Simulation summary

a-SiO2 with an OH site density of 4.1 sites/nm², reaction O-[C5H15N2Si]* + HfCl4 → O-HfCl3* + [C5H15N2Si]Cl at a full inhibitor layer of tris(dimethylamino)(methyl)silane (bound by SiMe(NMe2)3 + H* → SiC5H15N2* + C2H7N; 1.4 per nm²), less one molecule per cell,, 1.45 nm² cell, gas at 10 Pa by transition-state theory on rev-vdW-DF2//r²SCAN+rVV10 (remark: not checked against measurements; one patch of a glass that a learned potential made; the slab has a lower form; with estimated vibrations) -> log10 of the forward rate constant from the adsorbed state (s⁻¹) at 250 °C -4.1
Si(111), with one H on each top Si atom, etch step (*Si)3SiH + HF(g) + H2O(g) → (*Si)2SiHF + *SiH + H2O(g) (HF breaking the Si-Si back bond, with H2O as the proton's relay), 1.15 nm² cell by r²SCAN+rVV10 -> bond length of the newly formed Si–F bond in the product state 1.62 Å, bond length of the newly formed Si–H bond in the product state 1.49 Å
amorphous InGaZnO4 generated with a cooling rate of 3 K/ps, O atom (bonded to 3 In and 1 Zn; to 3 In without the defect; 3.69 Å from the defect) at an O vacancy holding one H (charge -1; as H on metal; the missing O was bonded to 1 In, 1 Ga and 2 Zn; nearest metals Zn at 1.6 Å, Zn at 1.9 Å, Ga at 2.2 Å, In at 2.6 Å and Ga at 3.0 Å) by r²SCAN (remark: such values missed their lab check; a learned potential made the glass; metals trap two of the electrons, and in HSE06 such forms are almost never as stable as charge +1) -> ¹⁷O C_Q 2.02 MHz, electric field gradient asymmetry parameter 0.83
Al,Sc-codoped polar orthorhombic (Pca2_1) Hf0.5Zr0.5O2 with Al on 6.25% and Sc on 6.25% of the cation sites and compensating vacancies on 3.12% of the O sites, stress-free, one quasi-random Hf14Zr14Al2Sc2O62 cell by GGA-PBEsol (remark: not checked against measurements; a more distorted form of the stress-free polar phase is lower; uncertain, as one strain is very soft) -> Hill-averaged bulk modulus 188 GPa, Hill average of the shear modulus, μH 80 GPa
an adatom of C on free-standing monolayer 2H-MoS2 by rev-vdW-DF2 (remark: the same atoms are lower as another defect; such values missed their lab check) -> transition level ε(+2/+1) measured from the VBM -0.29 eV, transition level ε(+2/+1) measured down from the CBM 2.02 eV, ε(+2/+1) − E_vac -6.45 eV, transition level ε(+1/0) measured from the VBM 0.68 eV, transition level ε(+1/0) measured down from the CBM 1.05 eV, ε(+1/0) − E_vac -5.48 eV
post-reaction complex of the silylation Hf(CH3O)4 + SiH4 → Hf(CH3O)3(SiH3) + CH3OH in the gas phase, singlet by PBE0-D3(BJ)//ωB97X-D3(BJ) (remark: not checked against measurements) -> ΔH(298 K) relative to separated reactants 92.7 kJ/mol
gaseous Re(O)Me, name: methyloxorhenium by PBE0-D3(BJ)//ωB97X-D3(BJ) -> ionisation energy (vertical) 8.25 eV
a 2-atom Pt cluster on monolayer WS2, lowest flat-lying form by r²SCAN+rVV10 -> shortest Pt-Pt distance in the cluster 2.63 Å, shortest bond length to surface S 2.15 Å, Q_Bader of the cluster -0.06 e, net spin magnetisation of the cluster by Hirshfeld partitioning 0.0 Bohr magnetons, E_adh, frozen free-cluster reference (positive = bound) 3.19 eV
amorphous multicomponent oxide with In, Ga and Zn cations in a mole ratio of 5:1:3, In atom (neighbours O at 2.05, 2.06, 2.18, 2.18 and 2.21 Å; nearest metal In at 2.98 Å; 5.21 Å from the defect) at an O vacancy (charge +1; the missing O was bonded to 2 In and 2 Zn; nearest metals Zn at 1.7 Å, In at 2.1 Å, In at 2.2 Å, Zn at 2.9 Å and Zn at 3.4 Å) by r²SCAN (remark: not checked against measurements; a learned potential made the glass; the structure isn't a minimum in HSE06; it may ionize in a larger cell; this method's Ga and In couplings were 30 to 70% too small in two measured radicals; the isotropic part lacks core polarization; this form is never the stable one in HSE06) -> isotropic hyperfine interaction with the indium-115 nucleus 118 MHz, weakest principal hyperfine coupling to the indium-115 nucleus 114 MHz, intermediate-magnitude principal value of the ¹¹⁵In hyperfine tensor 115 MHz, principal ¹¹⁵In hyperfine coupling constant of greatest magnitude 125 MHz
tungsten silicide [I4/mmm, tetragonal], Cu diffusion via vacancies, on W's site, paired with a vacancy of W by PBEsol on r²SCAN geometries (remark: the same calculation in r2SCAN missed its lab check; may not be converged with the cell's size; an upper bound) -> activation energy for diffusion with a frozen-in vacancy concentration 6.57 eV
aqueous [Si(C7H5O3)(OH)3], tetrahedral, singlet, ligand bound by 1 carboxyl O, protonated at phenolic O; ligand, in any protonation state: salicylate by B3LYP-D4/C-PCM with 12 explicit outer waters -> average Si–O(carboxyl) bond length 1.697 Å, mean Si–O(hydroxo) distance 1.618 Å, number of hydrogen bonds donated to outer-sphere water molecules 3, H-bond count with outer waters (solute as acceptor) 3
bare TiN(100) slab, reaction SiMe(NMe2)3 → C7H20N3Si* + H* (by C-H scission, on the surface's metal atoms; SiMe(NMe2)3 = tris(dimethylamino)(methyl)silane), 1.16 nm² cell, gas at 10 Pa by transition-state theory on rev-vdW-DF2//r²SCAN+rVV10 (remark: this method missed its lab check on sticking probabilities) -> activation energy for reaction out of the adsorbed state from the Arrhenius equation at 250 °C 1.49 eV, log10 of the forward rate constant from the adsorbed state (s⁻¹) at 250 °C -1.7, log10 of the back-reaction rate constant in s⁻¹ at 250 °C 3.2, lg of the reactive collision probability at the surface at 250 °C -14.5
amorphous Ga2O3, Ga atom (bonded to 5 O; 3.82 Å from the defect) at an O vacancy (charge +2; the missing O was bonded to 3 Ga; nearest metals Ga at 2.4 Å, Ga at 2.5 Å, Ga at 2.6 Å, Ga at 3.5 Å and Ga at 3.5 Å) by HSE06 on r²SCAN geometries (remark: such values missed their lab check; a learned potential made the glass; includes a lasting rearrangement of the glass) -> ⁷¹Ga C_Q -15.3 MHz
Mo at the [1-100](11-23) STGB in hcp Ru (tilt axis [1-100], boundary plane (11-23)), substituting for Ru 1.2 Å from the boundary plane, one solute atom per 0.83 nm² by r²SCAN (remark: this method missed its lab check) -> energy change on moving the solute from a substitutional site in bulk Ru to the segregation site -0.19 eV
bare Mo(110) slab, Cl atom (in Cl2Ti; bonded to Ti, and to Mo of the surface; one of 2 alike) of reacted TiCl4 (split into Cl2Ti (on Mo) and 2 × Cl (on Mo)), coverage 0.89 per nm² by r²SCAN+rVV10 (remark: other products may be lower) -> d_Cl-Ti 2.34 Å, adsorbate–substrate bond distance d(Cl–Mo) 2.58 Å, vertical offset Δz from the highest non-H atom of the pre-adsorption surface 2.7 Å
gaseous W(OH)2, name: dihydroxotungsten by ωB97M-V//ωB97X-D3(BJ) (remark: a ground state's spin is unsure) -> energy of the relaxed cation relative to the cation at the neutral geometry -0.05 eV
one W atom on free-standing monolayer 1T-SnS2 with two S vacancies, one in each face and as close as they can be by r²SCAN+rVV10 (remark: this method missed its lab check) -> transition-state energy for penetration relative to the free atom -5.14 eV, relative energy of the pass-through transition state (zero: W atom in its bulk) 3.22 eV, transition-state energy for passing through the sheet, relative to an adatom on the pristine sheet -0.08 eV
an isolated pair of neutral Mn and Rb atoms, lowest electronic state found, relative to the separate atoms by scalar-relativistic MP2 (remark: not checked against measurements; less sure, as one determinant describes the pair poorly) -> pair potential V(r) at r = 1.5 Å 15.14 eV, pair potential V(r) at r = 1.6 Å 10.53 eV, pair potential V(r) at r = 2 Å 4.405 eV, pair potential V(r) at r = 2.2 Å 2.747 eV, pair potential V(r) at r = 2.4 Å 2.177 eV
rutile TiO2 with 2 Ti replaced by Al and 2 by Sb in a supercell of 8 formula units, lowest arrangement found, stress-free, space group Cmmm, the ideal rutile cell's axes a ≤ b by PBEsol on r²SCAN+rVV10 geometries (remark: not checked against measurements) -> avg. Sb Born effective charge (BEC, aa component) 6.03 e, average Z*bb(Sb) 6.03 e, ⟨Z*cc⟩ of Sb 4.93 e, avg. O Born effective charge (BEC, aa component) -2.40 e, average Z*bb(O) -2.40 e, ⟨Z*cc⟩ of O -2.89 e
Ba2Bi3 [Immm], r2SCAN structure, axes a < b < c by PBEsol + Boltzmann transport with a constant relaxation time (remark: the same calculation in r2SCAN missed its lab check on Hall coefficients for a constant mean free path; without dispersion, so weakly bound layers or chains may lie too far apart; a component's sign depends on the scattering that is assumed; so anisotropic that a polycrystal's value can lie far from the mean) -> normal Hall coefficient at 295 K (low field along a, negative for n-type conduction) -0.717 ×10⁻¹⁰ m³/C, initial slope dρ_H/dB of the ordinary Hall resistivity for B ∥ b at 295 K (negative if electron-like) 13.8 ×10⁻¹⁰ m³/C, weak-field ordinary Hall constant at 295 K for a c-axis field (positive if hole-like) 5.25 ×10⁻¹⁰ m³/C, directional mean of the ordinary Hall coefficient for ωcτ ≪ 1 at 295 K (RH < 0 for electrons) 6.11 ×10⁻¹⁰ m³/C
an isolated pair of neutral Co and Sn atoms, lowest electronic state found, relative to the separate atoms by scalar-relativistic LDA (remark: not checked against measurements) -> pair potential V(r) at r = 1.3 Å 36.35 eV, pair potential V(r) at r = 1.4 Å 21.68 eV, pair potential V(r) at r = 1.5 Å 12.42 eV, pair potential V(r) at r = 1.6 Å 6.462 eV, pair potential V(r) at r = 1.8 Å -0.204 eV, pair potential V(r) at r = 2 Å -2.869 eV
diffusion of a vacancy on the Rh sublattice along the Σ3 [1-10] symmetric tilt GB with a (112) boundary plane in CsCl-type RhAl by GGA-PBEsol (remark: not checked against measurements) -> energy barrier to migration along [1-10] 2.92 eV, energy barrier to migration along [11-1] 3.55 eV, excess migration barrier over bulk for the easiest direction -0.66 eV, migration barrier in the easiest direction minus the bulk's, plus the segregation energy -0.79 eV
amorphous multicomponent oxide with In, Ga and Zn cations in a mole ratio of 3:1:1, Zn atom (neighbours O at 1.93, 1.96, 2.02 and 2.12 Å; nearest metal Zn at 3.10 Å; 2.3 Å from the defect) at an O vacancy (charge +2; the missing O was bonded to 2 In and 2 Zn; nearest metals In at 2.0 Å, Zn at 2.3 Å, Zn at 2.3 Å, In at 3.0 Å and Zn at 3.4 Å) by r²SCAN ΔSCF (remark: not checked against measurements; a learned potential made the glass; includes a lasting rearrangement of the glass; without the cell's charged background, about 0.2 eV higher per unit of positive charge) -> core-electron binding energy shift ΔCEBE of Zn 2p from the Zn mean in the defect-free film 0.74 eV
clean monoclinic HfO2(-111), reaction Hf(NEtMe)4 → Hf(NEtMe)3* + NEtMe* (dissociative adsorption), 1.31 nm² cell by r²SCAN+rVV10 (remark: a more strongly bound state lies off this path) -> zero-point vibrational energy (ZPVE) correction to the adsorption energy of the reactant before it reacts 0.02 eV